Calculations on CdGa4Sb4Se in Pmn2_1, No. 31 with r2SCAN+rVV10 yield a shear modulus of 29 GPa and a Young's modulus of 74 GPa.